First-principles data

- In2CuAsSe2 (space group I-4m2, tetragonal): PET-OMat-S+D3(BJ) (machine-learned potential) (remark: without LO-TO splitting) highest-frequency Γ mode without LO–TO splitting 220 cm-1
- CoCuSr2Si2 (space group P-4m2, tetragonal): SevenNet-0 (machine-learned potential) (remark: without LO-TO splitting) highest-frequency Γ mode without LO–TO splitting 369 cm-1
- VTiTa3N5 (space group P3m1, trigonal): MACE-MPA-0 (machine-learned potential) (remark: without LO-TO splitting) highest-frequency Γ mode without LO–TO splitting 523 cm-1
- HfSeTe (space group P3m1, trigonal): r2SCAN+D3(BJ) (remark: without LO-TO splitting) highest-frequency Γ mode without LO–TO splitting 214 cm-1